Calculated properties

Task: estimate the r2SCAN meta-GGA result for substitutional Ge on the Si site at the 90° Shockley partial dislocation in Si [Fd-3m] (Burgers vector 1/6⟨112⟩, line along ⟨110⟩, glide plane (111), core structure: glide set, with the single-period reconstruction, one defect per 15.4 Å of line) (remark: this method missed its lab check).
Answer: binding energy to the dislocation (positive if they attract, charge 0) 0.09 eV

Q: What does HSE06 on r2SCAN geometries give for interstitial helium at an a-type threading edge dislocation (TED) in SiC [P6$_3$mc] (4H form, slip vector 1/3⟨11-20⟩ on (1-100), line sense along [0001], best core structure found by energy, defect repeat distance along the line 10.1 Å) (remark: the same calculation in r2SCAN missed its lab check in Si; may not be converged with the cell's size; a better reconstructed core would probably bind less)?
A: The binding energy to the dislocation (positive if they attract, charge 0) is 1.51 eV.

Task: estimate the r2SCAN meta-GGA result for F_i at the Ga-terminated core of the 30° Shockley partial in GaSb [F-43m] (Burgers vector 1/6⟨112⟩, line along ⟨110⟩, glide plane (111), core structure: glide set, with its core atoms paired along the line, one defect per 17.3 Å of line) (remark: this method missed its lab check in Si; includes the potential of a charged line, which depends on the cell).
Answer: binding energy to the dislocation (positive if they attract, Fermi level at mid-gap, charge +1 at the core and -1 in the bulk) 1.28 eV

Q: What does HSE06 on r2SCAN geometries give for substitutional Ge on the As site at the As-core 30° Shockley partial in BAs [F-43m] (Burgers vector 1/6⟨112⟩, line along ⟨110⟩, glide plane (111), core structure: glide set, with its core atoms paired along the line, one defect per 13.5 Å of line) (remark: the same calculation in r2SCAN missed its lab check in Si; includes the potential of a charged line, which depends on the cell)?
A: The binding energy to the dislocation (positive if they attract, charge -1) is 0.81 eV.

Q: What does HSE06 on r2SCAN geometries give for C_In at the P core of the 90° Shockley partial dislocation in InP [F-43m] (Burgers vector 1/6⟨112⟩, line along ⟨110⟩, glide plane (111), core structure: glide set, with the double-period reconstruction, one defect per 16.7 Å of line) (remark: the same calculation in r2SCAN missed its lab check in Si)?
A: The binding energy to the dislocation (positive if they attract, Fermi level at mid-gap, charge 0 at the core and +1 in the bulk) is 0.84 eV, the binding energy to the dislocation (positive if they attract, charge +1) is 0.66 eV, the binding energy to the dislocation (positive if they attract, charge 0) is 1.23 eV and the binding energy to the dislocation (positive if they attract, charge -1) is 1.77 eV.

Task: estimate the GGA-PBEsol result for Ag-site Au impurity at the edge dislocation (b = 1/2⟨110⟩) in Ag [Fm-3m] (b = 1/2⟨110⟩, ξ ∥ ⟨112⟩, (111) glide plane, defect repeated periodically every 9.9 Å along the line) (remark: the same calculation in r2SCAN missed its lab check; only the best place tried, as it's hardly bound or is repelled).
Answer: binding energy to the dislocation (positive if they attract) 0.01 eV

Q: What does r2SCAN meta-GGA give for Sn_Cd at the Te core of the 30° Shockley partial dislocation in CdTe [F-43m] (b = 1/6⟨112⟩, ξ ∥ ⟨110⟩, slip plane (111), lowest-energy core configuration found, one defect every 18.5 Å along the line) (remark: this method missed its lab check in Si)?
A: The binding energy to the dislocation (positive if they attract, charge 0) is 0.45 eV.

Q: What does GGA-PBEsol give for S interstitial at the 1/2⟨110⟩ edge dislocation in Pd [Fm-3m] (b = 1/2⟨110⟩, ξ ∥ ⟨112⟩, (111) glide plane, defect repeated periodically every 9.5 Å along the line) (remark: the same calculation in r2SCAN missed its lab check in other metals)?
A: The binding energy to the dislocation (positive if they attract) is 1.49 eV.

Task: estimate the r2SCAN meta-GGA result for Sc_Al at an (a+c)-type threading mixed dislocation in AlN [P6$_3$mc] (slip vector 1/3⟨11-23⟩, slip plane (1-100), line sense [0001], minimum-energy core found, single defect in a cell 10.0 Å long along the line) (remark: this method missed its lab check in Si; may not be converged with the cell's size).
Answer: binding energy to the dislocation (positive if they attract, Fermi level 0.9 eV above the valence band) 1.49 eV and binding energy to the dislocation (positive if they attract, Fermi level 3.58 eV above the valence band) 2.09 eV

Q: What does HSE06 on r2SCAN geometries give for Zn_Ge at the perfect screw dislocation in Ge [Fd-3m] (Burgers vector 1/2⟨110⟩, line along ⟨110⟩, core structure: glide set, reconstructed with a double period, one defect per 16.1 Å of line) (remark: the same calculation in r2SCAN missed its lab check in Si; an electronic state is unsure)?
A: The binding energy to the dislocation (positive if they attract, charge -2) is 0.40 eV.

Q: What does r2SCAN on PBEsol geometries give for Ti_Zr at the prismatic ⟨a⟩ edge dislocation in Zr [P6$_3$/mmc] (b = 1/3⟨11-20⟩, line direction [0001], slip plane (1-100), one defect per 10.2 Å of dislocation line) (remark: this method missed its lab check in other metals)?
A: The binding energy to the dislocation (positive if they attract) is 0.25 eV.

Q: What does HSE06 on r2SCAN geometries give for Mn on Ga's site at the perfect screw dislocation in GaAs [F-43m] (Burgers vector 1/2⟨110⟩, line along ⟨110⟩, core structure: glide set, reconstructed with a double period, one defect per 16.0 Å of line) (remark: the same calculation in r2SCAN missed its lab check in Si)?
A: The binding energy to the dislocation (positive if they attract, charge -1) is 0.52 eV and the binding energy to the dislocation (positive if they attract, charge 0) is 0.75 eV.

Q: What does HSE06 on r2SCAN geometries give for 30° Shockley partial dislocation with an B interstitial in C [Fd-3m] (Burgers vector 1/6⟨112⟩, line along ⟨110⟩, glide plane (111), core structure: glide set, with its core atoms paired along the line, one defect per 10.1 Å of line) (remark: the same calculation in r2SCAN missed its lab check in Si; the core shifts or is rebuilt, so it depends on the defects' spacing)?
A: The binding energy to the dislocation (positive if they attract, Fermi level 0.07 eV above the valence band) is 6.40 eV and the binding energy to the dislocation (positive if they attract, Fermi level 5.13 eV above the valence band) is 7.01 eV.

Q: What does r2SCAN on PBEsol geometries give for Pd on Ta's site at the 1/2⟨111⟩ edge dislocation in Ta [Im-3m] (Burgers vector 1/2⟨111⟩, line along ⟨112⟩, glide plane (110), one defect per 8.0 Å of line) (remark: this method missed its lab check)?
A: The binding energy to the dislocation (positive if they attract) is 0.33 eV.